DFT results

[DFT-LDA] hexagonal TiClF (11-20) (space group P6_3/mmc), film 8.1 angstroms in thickness: electron affinity = 4.3 eV
[PBE0@PBE] AgCl, (001) thin film, approximately 11 Å thick, with Na on the outermost Ag sites: electron affinity = 2.1 eV
[optB88-vdW] cubic CdSe (110) (space group F-43m), film 11.0 angstroms in thickness: electron affinity = 4.8 eV [lab value: CdSe (wurtzite, P63mc): electron affinity 4.95 eV (300 K)]
[r²SCAN] Sb2Te3 (space group R-3m), sheet, 1 layer: electron affinity = 4.0 eV
[GGA-PBE] MoO3, two-dimensional structure: electron affinity = 6.8 eV
[HSE] CsRbSnF6 (space group P3m1), (11-20) surface, 12.4 Å film: electron affinity = 2.4 eV
[HSE] β-Si3N4 (0001), film 4.4 angstroms in thickness: electron affinity = 4.2 eV [lab value: Si3N4 (amorphous): electron affinity 2.1 eV]
[GGA-PBE] alpha-Li2O (110), film 4.9 angstroms in thickness: electron affinity = 1.7 eV
[PBE0@PBE] monoclinic ordered In0.5Ga0.5S0.5Se0.5 (space group Cm), two-dimensional structure, number of layers: 1 (remark: doubtful): electron affinity = 3.4 eV
[r²SCAN] SrMgSe2 (space group P4/mmm), (110) surface, 5.9 Å film: electron affinity = 2.9 eV
[HSE06@PBE] cubic CdS (110) (space group F-43m), film 18.6 angstroms in thickness: electron affinity = 4.4 eV [lab value: CdS (P63mc): electron affinity 4.5 eV (n-type)]
[r²SCAN] chalcopyrite CdGeP2 (space group I-42d), (110) surface, 8.1 Å film: electron affinity = 4.4 eV [lab value: CdGeP2 (chalcopyrite, I-42d): electron affinity 3.98 eV]
[GGA-PBEsol] trigonal GaIn2As3 (11-20) (space group P3m1), film 4.2 angstroms in thickness: electron affinity = 3.7 eV
[PBE+U+D3(BJ)] trigonal ordered CuIn0.5Al0.5O2 (10-10) (space group P-3m1), film 8.1 angstroms in thickness: electron affinity = 4.6 eV
[GGA-PBEsol] ZrTiSeS2O3, sheet: electron affinity = 4.5 eV
[HSE06@PBE] double perovskite LiBa2ReO6 (space group Fm-3m), (110) surface, 11.4 Å film: electron affinity = 3.4 eV